Simulation summary

monoclinic ZrO2, Ta substitutional on Zr complexed with the H interstitial, charge -1, spin 1/2, about C1 symmetry, nucleus: Ta with 1 H at 1.81 Å and 7 O at 2.07 to 2.32 Å, part of the defect and with the most spin by PBEsol on HSE06 geometries (remark: transition-metal guests' couplings missed their lab check; the orbital term is left out, and may be large; the isotropic part lacks core polarization) => anisotropic hf constant b(¹⁸¹Ta) (defined by A∥ = a + 2b) -51.2 MHz
a single Mo adatom on Al(111) under 3% of biaxial compression by transition-state theory on RPBE (remark: not checked against measurements; the adatom is metastable, as it's lower once it enters or rearranges the surface; functionals disagree on its spin; the prefactor is assumed, and may be tenfold off) => atomic exchange rate per path, adatom with surface atom, at 25 °C 1.4 s⁻¹, atomic exchange rate per path, adatom with surface atom, at 100 °C 610 s⁻¹, atomic exchange rate per path, adatom with surface atom, at 250 °C 680000 s⁻¹, atomic exchange rate per path, adatom with surface atom, at 400 °C 3.5e+07 s⁻¹